DFT results

crystal & symmetry & method & remark & onset of direct absorption at 1 per μm [eV] & theoretical onset above band gap [eV] & onset of direct absorption at 10 per μm [eV] & direct absorption at 589 nm [per μm] & efficiency of an ideal solar cell 0.5 μm thick by direct absorption [%] \\
\hline
KTl2PrI6 & R3, rhombohedral & r2SCAN+rVV10 shifted to the HSE06 gap & 4f levels left out & 3.75 & 0.08 & 3.91 & 0.00 & 0.4 \\
KLi$_{2}$AgBr$_{4}$ & I$\bar{4}$2m, #121 & r2SCAN+rVV10 shifted to the HSE06 gap & - & 4.49 & 0.03 & 5.51 & 0.00 & 0.0 \\